When Ba3 Cu1 O9 Sb2 (Cmc2_1) is calculated with r²SCAN shifted to the HSE06 gap, the refractive index extrapolated to infinite wavelength is 2.04, the electronic contribution to the dielectric constant is 4.17, the index of refraction at 589 nm is 2.15, the double refraction at long wavelengths is 0.022, the birefringence (λ = 589 nm) is 0.050 and the direct absorption edge (α = 1 μm⁻¹) is 2.45 eV. When Br2 Gd2 Si1 (P-3m1) is calculated with r²SCAN+rVV10, the energy above the convex hull is 0.0 meV atom⁻¹, the cohesive energy of the solid is 4.82 eV atom⁻¹ and the calculated density is 5.69 g/cm³. We ran HSE06 on Cd1 F9 Fe2 Tl3 (C2) and found that its calculated smallest direct band-gap energy Eg,dir is 2.56 eV and its calculated band gap with SOC is 2.39 eV. We ran r2SCAN on Ba3Rh2 (R-3) and found that its number of electrons in occupied 5p states per Ba atom is 6.0, its centre of gravity of the occupied Ba 5p states with respect to the Fermi energy is -13.69 eV, its number of electrons in occupied 4d states per Rh atom is 9.0 and its centre of gravity of the occupied Rh 4d states with respect to the Fermi energy is -1.47 eV.